AlC$_3$Nb$_4$ MAX phase, r2SCAN-relaxed structure | LAK + Boltzmann transport with a constant relaxation time (remark: the same calculation in r2SCAN missed its lab check on Hall coefficients for a constant mean free path; so anisotropic that a polycrystal's value can lie far from the mean) | weak-field ordinary Hall coefficient at 295 K with the magnetic field along the a axis: -8.06 ×10⁻¹⁰ m³/C | weak-field ordinary Hall constant at 295 K for a c-axis field (positive if hole-like): -3.50 ×10⁻¹⁰ m³/C | 295 K ordinary Hall coeff. (low field, avg. over directions, − for electrons, + for holes): -6.54 ×10⁻¹⁰ m³/C
BaIn$_2$ in Imma, no. 74, crystal structure from r²SCAN, cell edges a, b, c in order of increasing length | r2SCAN with spin–orbit coupling + Boltzmann transport with a constant relaxation time (remark: the same calculation in r2SCAN missed its lab check on Hall coefficients for a constant mean free path) | weak-field ordinary Hall coefficient at 295 K with the magnetic field along the a axis: -1.01 ×10⁻¹⁰ m³/C | low-field Hall coefficient R$_0$ for H ∥ b at T = 295 K: 16.0 ×10⁻¹⁰ m³/C | weak-field ordinary Hall constant at 295 K for a c-axis field (positive if hole-like): 3.43 ×10⁻¹⁰ m³/C | 295 K ordinary Hall coeff. (low field, avg. over directions, − for electrons, + for holes): 6.15 ×10⁻¹⁰ m³/C
LaNi in Cmcm, no. 63, at the r2SCAN equilibrium geometry, lattice constants ordered a < c < b | HSE06 + Boltzmann transport with a constant mean free path (remark: the same calculation in r2SCAN missed its lab check; so anisotropic that a polycrystal's value can lie far from the mean) | weak-field ordinary Hall coefficient at 295 K with the magnetic field along the a axis: -2.64 ×10⁻¹⁰ m³/C | low-field Hall coefficient R$_0$ for H ∥ b at T = 295 K: 0.229 ×10⁻¹⁰ m³/C | weak-field ordinary Hall constant at 295 K for a c-axis field (positive if hole-like): -0.735 ×10⁻¹⁰ m³/C | 295 K ordinary Hall coeff. (low field, avg. over directions, − for electrons, + for holes): -1.05 ×10⁻¹⁰ m³/C
B$_2$Ir$_6$Sn$_5$ in P$\bar{6}$2m, no. 189, r2SCAN-relaxed structure | HSE06 + Boltzmann transport with a constant relaxation time (remark: the same calculation in r2SCAN missed its lab check on Hall coefficients for a constant mean free path) | weak-field ordinary Hall coefficient at 295 K with the magnetic field along the a axis: 8.29 ×10⁻¹⁰ m³/C | weak-field ordinary Hall constant at 295 K for a c-axis field (positive if hole-like): -0.659 ×10⁻¹⁰ m³/C | 295 K ordinary Hall coeff. (low field, avg. over directions, − for electrons, + for holes): 5.31 ×10⁻¹⁰ m³/C
NiPPd in P$\bar{6}$2m, no. 189, r2SCAN-relaxed structure | LAK + Boltzmann transport with a constant relaxation time (remark: the same calculation in r2SCAN missed its lab check on Hall coefficients for a constant mean free path; a component's sign depends on the scattering that is assumed) | weak-field ordinary Hall coefficient at 295 K with the magnetic field along the a axis: 1.94 ×10⁻¹⁰ m³/C | weak-field ordinary Hall constant at 295 K for a c-axis field (positive if hole-like): -1.96 ×10⁻¹⁰ m³/C | 295 K ordinary Hall coeff. (low field, avg. over directions, − for electrons, + for holes): 0.642 ×10⁻¹⁰ m³/C
Hg$_3$Y in P6$_3$/mmc, no. 194, r2SCAN-relaxed structure | PBEsol + Boltzmann transport with a constant mean free path (remark: the same calculation in r2SCAN missed its lab check; the mean Hall coefficient's sign depends on the scattering that is assumed) | weak-field ordinary Hall coefficient at 295 K with the magnetic field along the a axis: -1.28 ×10⁻¹⁰ m³/C | weak-field ordinary Hall constant at 295 K for a c-axis field (positive if hole-like): 3.43 ×10⁻¹⁰ m³/C | 295 K ordinary Hall coeff. (low field, avg. over directions, − for electrons, + for holes): 0.290 ×10⁻¹⁰ m³/C
Pt$_3$Sc$_2$Si$_2$ in Pbam, no. 55, relaxed using the r2SCAN functional, c the shortest axis and b the longest | r2SCAN with spin–orbit coupling + Boltzmann transport with a constant mean free path (remark: the same calculation in r2SCAN missed its lab check; the mean Hall coefficient's sign depends on the scattering that is assumed; so anisotropic that a polycrystal's value can lie far from the mean) | weak-field ordinary Hall coefficient at 295 K with the magnetic field along the a axis: 21.4 ×10⁻¹⁰ m³/C | low-field Hall coefficient R$_0$ for H ∥ b at T = 295 K: -16.6 ×10⁻¹⁰ m³/C | weak-field ordinary Hall constant at 295 K for a c-axis field (positive if hole-like): -13.2 ×10⁻¹⁰ m³/C | 295 K ordinary Hall coeff. (low field, avg. over directions, − for electrons, + for holes): -2.82 ×10⁻¹⁰ m³/C
BaCu$_8$P$_4$ in I4/m, no. 87, r2SCAN-relaxed structure | PBEsol + Boltzmann transport with a constant mean free path (remark: the same calculation in r2SCAN missed its lab check; so anisotropic that a polycrystal's value can lie far from the mean) | weak-field ordinary Hall coefficient at 295 K with the magnetic field along the a axis: 4.08 ×10⁻¹⁰ m³/C | weak-field ordinary Hall constant at 295 K for a c-axis field (positive if hole-like): 1.47 ×10⁻¹⁰ m³/C | 295 K ordinary Hall coeff. (low field, avg. over directions, − for electrons, + for holes): 3.21 ×10⁻¹⁰ m³/C
Cu$_2$InLu$_2$ in P4/mbm, no. 127, r2SCAN-relaxed structure | r2SCAN with spin–orbit coupling + Boltzmann transport with a constant relaxation time (remark: the same calculation in r2SCAN missed its lab check on Hall coefficients for a constant mean free path; so anisotropic that a polycrystal's value can lie far from the mean) | weak-field ordinary Hall coefficient at 295 K with the magnetic field along the a axis: 2.37 ×10⁻¹⁰ m³/C | weak-field ordinary Hall constant at 295 K for a c-axis field (positive if hole-like): 2.57 ×10⁻¹⁰ m³/C | 295 K ordinary Hall coeff. (low field, avg. over directions, − for electrons, + for holes): 2.43 ×10⁻¹⁰ m³/C
Y2Ni2Sn in Immm, r2SCAN structure, axes a < b < c | r2SCAN + Boltzmann transport with a constant relaxation time (remark: this method missed its lab check on Hall coefficients for a constant mean free path; a component's sign depends on the scattering that is assumed) | weak-field ordinary Hall coefficient at 295 K with the magnetic field along the a axis: -4.16 ×10⁻¹⁰ m³/C | low-field Hall coefficient R$_0$ for H ∥ b at T = 295 K: -3.49 ×10⁻¹⁰ m³/C | weak-field ordinary Hall constant at 295 K for a c-axis field (positive if hole-like): -0.740 ×10⁻¹⁰ m³/C | 295 K ordinary Hall coeff. (low field, avg. over directions, − for electrons, + for holes): -2.80 ×10⁻¹⁰ m³/C
LaRe$_2$Si$_2$ in Imma, no. 74, crystal structure from r²SCAN, cell edges a, b, c in order of increasing length | PBEsol + Boltzmann transport with a constant relaxation time (remark: the same calculation in r2SCAN missed its lab check on Hall coefficients for a constant mean free path; a component's sign depends on the scattering that is assumed; so anisotropic that a polycrystal's value can lie far from the mean) | weak-field ordinary Hall coefficient at 295 K with the magnetic field along the a axis: -2.65 ×10⁻¹⁰ m³/C | low-field Hall coefficient R$_0$ for H ∥ b at T = 295 K: -4.60 ×10⁻¹⁰ m³/C | weak-field ordinary Hall constant at 295 K for a c-axis field (positive if hole-like): 1.91 ×10⁻¹⁰ m³/C | 295 K ordinary Hall coeff. (low field, avg. over directions, − for electrons, + for holes): -1.78 ×10⁻¹⁰ m³/C
CaLiSn in P$\bar{6}$m2, no. 187, r2SCAN-relaxed structure | LAK + Boltzmann transport with a constant relaxation time (remark: the same calculation in r2SCAN missed its lab check on Hall coefficients for a constant mean free path) | weak-field ordinary Hall coefficient at 295 K with the magnetic field along the a axis: 19.6 ×10⁻¹⁰ m³/C | weak-field ordinary Hall constant at 295 K for a c-axis field (positive if hole-like): 15.7 ×10⁻¹⁰ m³/C | 295 K ordinary Hall coeff. (low field, avg. over directions, − for electrons, + for holes): 18.3 ×10⁻¹⁰ m³/C
AgSb$_2$Y in P4/nmm, no. 129, r2SCAN-relaxed structure | HSE06 + Boltzmann transport with a constant relaxation time (remark: the same calculation in r2SCAN missed its lab check on Hall coefficients for a constant mean free path; a component's sign depends on the scattering that is assumed; may not be converged; so anisotropic that a polycrystal's value can lie far from the mean) | weak-field ordinary Hall coefficient at 295 K with the magnetic field along the a axis: -25.3 ×10⁻¹⁰ m³/C | weak-field ordinary Hall constant at 295 K for a c-axis field (positive if hole-like): -1.24 ×10⁻¹⁰ m³/C | 295 K ordinary Hall coeff. (low field, avg. over directions, − for electrons, + for holes): -17.3 ×10⁻¹⁰ m³/C
PdSn$_3$Sr in I4mm, no. 107, r2SCAN-relaxed structure | LAK + Boltzmann transport with a constant mean free path (remark: the same calculation in r2SCAN missed its lab check; a component's sign depends on the scattering that is assumed) | weak-field ordinary Hall coefficient at 295 K with the magnetic field along the a axis: -0.093 ×10⁻¹⁰ m³/C | weak-field ordinary Hall constant at 295 K for a c-axis field (positive if hole-like): 4.17 ×10⁻¹⁰ m³/C | 295 K ordinary Hall coeff. (low field, avg. over directions, − for electrons, + for holes): 1.33 ×10⁻¹⁰ m³/C
IrSnZr in P$\bar{6}$2c, no. 190, r2SCAN-relaxed structure | r2SCAN with spin–orbit coupling + Boltzmann transport with a constant mean free path (remark: the same calculation in r2SCAN missed its lab check; so anisotropic that a polycrystal's value can lie far from the mean) | weak-field ordinary Hall coefficient at 295 K with the magnetic field along the a axis: -6.50 ×10⁻¹⁰ m³/C | weak-field ordinary Hall constant at 295 K for a c-axis field (positive if hole-like): -10.3 ×10⁻¹⁰ m³/C | 295 K ordinary Hall coeff. (low field, avg. over directions, − for electrons, + for holes): -7.77 ×10⁻¹⁰ m³/C
Ga$_2$LuPd in Cmcm, no. 63, at the r2SCAN equilibrium geometry, lattice constants ordered a < c < b | LAK + Boltzmann transport with a constant mean free path (remark: the same calculation in r2SCAN missed its lab check) | weak-field ordinary Hall coefficient at 295 K with the magnetic field along the a axis: 3.11 ×10⁻¹⁰ m³/C | low-field Hall coefficient R$_0$ for H ∥ b at T = 295 K: 5.50 ×10⁻¹⁰ m³/C | weak-field ordinary Hall constant at 295 K for a c-axis field (positive if hole-like): 3.27 ×10⁻¹⁰ m³/C | 295 K ordinary Hall coeff. (low field, avg. over directions, − for electrons, + for holes): 3.96 ×10⁻¹⁰ m³/C
Ge$_2$Ni in Cmce, no. 64, r2SCAN-optimized geometry, lattice parameters a > b > c | HSE06 + Boltzmann transport with a constant mean free path (remark: the same calculation in r2SCAN missed its lab check) | weak-field ordinary Hall coefficient at 295 K with the magnetic field along the a axis: 4.17 ×10⁻¹⁰ m³/C | low-field Hall coefficient R$_0$ for H ∥ b at T = 295 K: -0.908 ×10⁻¹⁰ m³/C | weak-field ordinary Hall constant at 295 K for a c-axis field (positive if hole-like): -1.22 ×10⁻¹⁰ m³/C | 295 K ordinary Hall coeff. (low field, avg. over directions, − for electrons, + for holes): 0.678 ×10⁻¹⁰ m³/C
LaZn$_4$ in Cmcm, no. 63, relaxed using the r2SCAN functional, c the shortest axis and b the longest | r2SCAN with spin–orbit coupling + Boltzmann transport with a constant relaxation time (remark: the same calculation in r2SCAN missed its lab check on Hall coefficients for a constant mean free path) | weak-field ordinary Hall coefficient at 295 K with the magnetic field along the a axis: 3.03 ×10⁻¹⁰ m³/C | low-field Hall coefficient R$_0$ for H ∥ b at T = 295 K: -3.10 ×10⁻¹⁰ m³/C | weak-field ordinary Hall constant at 295 K for a c-axis field (positive if hole-like): -2.00 ×10⁻¹⁰ m³/C | 295 K ordinary Hall coeff. (low field, avg. over directions, − for electrons, + for holes): -0.689 ×10⁻¹⁰ m³/C
CuPtAsS2 in Cmc21, r2SCAN structure, axes a < c < b | r2SCAN + Boltzmann transport with a constant relaxation time (remark: this method missed its lab check on Hall coefficients for a constant mean free path; its Fermi surface is small, so slight doping could change this greatly; it has a gap, or nearly one, in some functional, so may be no metal) | weak-field ordinary Hall coefficient at 295 K with the magnetic field along the a axis: -491 ×10⁻¹⁰ m³/C | low-field Hall coefficient R$_0$ for H ∥ b at T = 295 K: -202 ×10⁻¹⁰ m³/C | weak-field ordinary Hall constant at 295 K for a c-axis field (positive if hole-like): -115 ×10⁻¹⁰ m³/C | 295 K ordinary Hall coeff. (low field, avg. over directions, − for electrons, + for holes): -269 ×10⁻¹⁰ m³/C
H$_2$Li$_2$Pt in Immm, no. 71, crystal structure from r²SCAN, cell edges a, b, c in order of increasing length | PBEsol + Boltzmann transport with a constant mean free path (remark: the same calculation in r2SCAN missed its lab check; the mean Hall coefficient's sign depends on the scattering that is assumed; so anisotropic that a polycrystal's value can lie far from the mean; numerically unsure, as it hardly conducts in one direction) | weak-field ordinary Hall coefficient at 295 K with the magnetic field along the a axis: -10.9 ×10⁻¹⁰ m³/C | low-field Hall coefficient R$_0$ for H ∥ b at T = 295 K: 5.30 ×10⁻¹⁰ m³/C | weak-field ordinary Hall constant at 295 K for a c-axis field (positive if hole-like): 0.890 ×10⁻¹⁰ m³/C | 295 K ordinary Hall coeff. (low field, avg. over directions, − for electrons, + for holes): -1.56 ×10⁻¹⁰ m³/C
LuRu$_2$Si$_2$ in I4/mmm, no. 139, r2SCAN-relaxed structure | LAK + Boltzmann transport with a constant mean free path (remark: the same calculation in r2SCAN missed its lab check) | weak-field ordinary Hall coefficient at 295 K with the magnetic field along the a axis: 1.78 ×10⁻¹⁰ m³/C | weak-field ordinary Hall constant at 295 K for a c-axis field (positive if hole-like): 1.12 ×10⁻¹⁰ m³/C | 295 K ordinary Hall coeff. (low field, avg. over directions, − for electrons, + for holes): 1.56 ×10⁻¹⁰ m³/C
Mg2Rh in I4/mmm, r2SCAN structure | PBEsol + Boltzmann transport with a constant relaxation time (remark: the same calculation in r2SCAN missed its lab check on Hall coefficients for a constant mean free path) | weak-field ordinary Hall coefficient at 295 K with the magnetic field along the a axis: -0.008 ×10⁻¹⁰ m³/C | weak-field ordinary Hall constant at 295 K for a c-axis field (positive if hole-like): 2.01 ×10⁻¹⁰ m³/C | 295 K ordinary Hall coeff. (low field, avg. over directions, − for electrons, + for holes): 0.666 ×10⁻¹⁰ m³/C
L21 Cu$_2$InZr, r2SCAN-relaxed structure | LAK + Boltzmann transport with a constant relaxation time (remark: the same calculation in r2SCAN missed its lab check on Hall coefficients for a constant mean free path) | low-field ordinary Hall constant at 295 K (positive if hole-like): -2.34 ×10⁻¹⁰ m³/C
L12 Ni$_3$Si, r2SCAN-relaxed structure | PBEsol + Boltzmann transport with a constant mean free path (remark: the same calculation in r2SCAN missed its lab check; the mean Hall coefficient's sign depends on the scattering that is assumed) | low-field ordinary Hall constant at 295 K (positive if hole-like): 1.36 ×10⁻¹⁰ m³/C
C15b Cu$_5$Zr, r2SCAN-relaxed structure | HSE06 + Boltzmann transport with a constant relaxation time (remark: the same calculation in r2SCAN missed its lab check on Hall coefficients for a constant mean free path; the mean Hall coefficient's sign depends on the scattering that is assumed) | low-field ordinary Hall constant at 295 K (positive if hole-like): -1.35 ×10⁻¹⁰ m³/C
B$_2$GaRh$_5$Sc$_2$ in P4/mbm, no. 127, r2SCAN-relaxed structure | r2SCAN with spin–orbit coupling + Boltzmann transport with a constant relaxation time (remark: the same calculation in r2SCAN missed its lab check on Hall coefficients for a constant mean free path; so anisotropic that a polycrystal's value can lie far from the mean) | weak-field ordinary Hall coefficient at 295 K with the magnetic field along the a axis: 6.34 ×10⁻¹⁰ m³/C | weak-field ordinary Hall constant at 295 K for a c-axis field (positive if hole-like): 18.6 ×10⁻¹⁰ m³/C | 295 K ordinary Hall coeff. (low field, avg. over directions, − for electrons, + for holes): 10.4 ×10⁻¹⁰ m³/C
FeB-type YPt in Pnma, r2SCAN structure, axes b < c < a | r2SCAN + Boltzmann transport with a constant relaxation time (remark: this method missed its lab check on Hall coefficients for a constant mean free path; a component's sign depends on the scattering that is assumed) | weak-field ordinary Hall coefficient at 295 K with the magnetic field along the a axis: 1.76 ×10⁻¹⁰ m³/C | low-field Hall coefficient R$_0$ for H ∥ b at T = 295 K: -0.049 ×10⁻¹⁰ m³/C | weak-field ordinary Hall constant at 295 K for a c-axis field (positive if hole-like): 1.48 ×10⁻¹⁰ m³/C | 295 K ordinary Hall coeff. (low field, avg. over directions, − for electrons, + for holes): 1.06 ×10⁻¹⁰ m³/C
BNaPt$_3$ in P6/mmm, no. 191, r2SCAN-relaxed structure | r2SCAN + Boltzmann transport with a constant mean free path (remark: this method missed its lab check; a component's sign depends on the scattering that is assumed; the bands' parts of the mean Hall coefficient nearly cancel, so unequal scattering could change even its sign) | weak-field ordinary Hall coefficient at 295 K with the magnetic field along the a axis: -1.54 ×10⁻¹⁰ m³/C | weak-field ordinary Hall constant at 295 K for a c-axis field (positive if hole-like): 1.81 ×10⁻¹⁰ m³/C | 295 K ordinary Hall coeff. (low field, avg. over directions, − for electrons, + for holes): -0.422 ×10⁻¹⁰ m³/C
B2 RuTi in Pm$\bar{3}$m, no. 221, r2SCAN-relaxed structure | r2SCAN with spin–orbit coupling + Boltzmann transport with a constant relaxation time (remark: the same calculation in r2SCAN missed its lab check on Hall coefficients for a constant mean free path) | low-field ordinary Hall constant at 295 K (positive if hole-like): 4.70 ×10⁻¹⁰ m³/C
InNi$_2$Y$_2$ in P4/mbm, no. 127, r2SCAN-relaxed structure | r2SCAN with spin–orbit coupling + Boltzmann transport with a constant relaxation time (remark: the same calculation in r2SCAN missed its lab check on Hall coefficients for a constant mean free path; a component's sign depends on the scattering that is assumed) | weak-field ordinary Hall coefficient at 295 K with the magnetic field along the a axis: -0.767 ×10⁻¹⁰ m³/C | weak-field ordinary Hall constant at 295 K for a c-axis field (positive if hole-like): -2.06 ×10⁻¹⁰ m³/C | 295 K ordinary Hall coeff. (low field, avg. over directions, − for electrons, + for holes): -1.20 ×10⁻¹⁰ m³/C
cubic H$_2$Lu, r2SCAN-relaxed structure | LAK + Boltzmann transport with a constant mean free path (remark: the same calculation in r2SCAN missed its lab check) | low-field ordinary Hall constant at 295 K (positive if hole-like): 0.138 ×10⁻¹⁰ m³/C
GeNiTi in Pnma, no. 62, relaxed using the r2SCAN functional, b the shortest axis and c the longest | r2SCAN with spin–orbit coupling + Boltzmann transport with a constant relaxation time (remark: the same calculation in r2SCAN missed its lab check on Hall coefficients for a constant mean free path; so anisotropic that a polycrystal's value can lie far from the mean) | weak-field ordinary Hall coefficient at 295 K with the magnetic field along the a axis: -153 ×10⁻¹⁰ m³/C | low-field Hall coefficient R$_0$ for H ∥ b at T = 295 K: 51.8 ×10⁻¹⁰ m³/C | weak-field ordinary Hall constant at 295 K for a c-axis field (positive if hole-like): 55.6 ×10⁻¹⁰ m³/C | 295 K ordinary Hall coeff. (low field, avg. over directions, − for electrons, + for holes): -15.3 ×10⁻¹⁰ m³/C